{"compound": "AgCd₂AlS₄", "space_group": "Ama2", "method": "SevenNet-0 (machine-learned potential)", "E_f [eV/atom]": -0.65}
{"compound": "Ba₂LaIrO₆", "space_group": "C2/m", "system": "biaxially strained by -0.5% in the (001) plane", "method": "CHGNet 0.3.0 (machine-learned potential)", "E(ε) − E(0) [meV atom⁻¹]": 0.192, "mean in-plane stress σ∥ (positive = tensile) [GPa]": -0.384}
{"compound": "Fe₂InO", "space_group": "I4₁/amd", "method": "PBEsol", "remark": "not the ground state", "E_f [eV/atom]": -0.20}
{"compound": "Cu₆MgGe", "space_group": "P4/mmm", "method": "HSE06", "remark": "doubtful: it relaxed to a cell whose proportions differ from the given one's by over 8%", "E_f [eV/atom]": -0.05}
{"compound": "Nb2Se3", "space_group": "P21/m", "method": "HISS", "N(E) within ~0.2 eV of EF [states/eV per atom]": 0.236}
{"compound": "GeCl2F3I", "space_group": "Cmce", "system": "at 0.5 GPa", "method": "HSE06+D3(BJ)", "calculated direct gap Eg,dir [eV]": 3.446, "harmonic mean of the directional hole effective masses [m_e]": 1.292}
{"compound": "MoCoPt₂", "space_group": "P4/mmm", "method": "WC", "remark": "doubtful: it includes the strain energy of another functional's geometry", "E_f [eV/atom]": -0.09}
{"compound": "C₇H₆As₂", "space_group": "P2₁", "system": "using the C₇H₆P₂ cell parameters", "method": "HSE06+D3", "electron effective mass [m_e]": 2.03}